CsRbKSb [F-43m] / DFT (PBEsol) / wavenumber of the lowest-lying optical phonon at the Brillouin zone centre (negative if imaginary): 47.78 cm^-1 / double refraction (n_e − n_o): 0.000
Cs2NaCdF6 [Fm-3m], at a pressure of 4 GPa / optPBE-vdW / wavenumber of the lowest-lying optical phonon at the Brillouin zone centre (negative if imaginary): 78.38 cm^-1
In3CuCl4 [I-42m] / DFT (PBEsol) / wavenumber of the lowest-lying optical phonon at the Brillouin zone centre (negative if imaginary): -48.79 cm^-1 / one-third of the trace of the high-frequency dielectric tensor: 4.504 / mean long-wavelength refractive index: 2.122
NaLi2BiBr6 [R-3] / DFT (PBEsol) / wavenumber of the lowest-lying optical phonon at the Brillouin zone centre (negative if imaginary): 48.47 cm^-1 / one-third of the trace of the high-frequency dielectric tensor: 3.819 / mean long-wavelength refractive index: 1.954 / double refraction (n_e − n_o): -0.227